Computed values

Formula  Space group  Functional  Result
C2H8AsNO6  #14  r2SCAN+rVV10  energy above hull 103 meV/atom; cohesive energy 4.16 eV/atom; density 2.28 g/cm³
magnesium (Mg)  #229  r²SCAN  nearest neighbours (Mg–Mg) 3.08 Å
Li3Tb2ErSe6  #12  r²SCAN  electrons per atom (filled shells, Tb 5d) 1.8; electrons per atom (filled shells, Er 5d) 1.8; electrons per atom (filled shells, Se 4p) 4.9; band centre from the valence band top (filled shells, Se 4p) -1.88 eV
RuIrSi2  #8  r²SCAN  elastic constant (C11) 503 GPa; elastic constant (C12) 170 GPa; elastic constant (C13) 251 GPa; elastic constant (C22) 441 GPa; elastic constant (C23) 116 GPa; elastic constant (C33) 402 GPa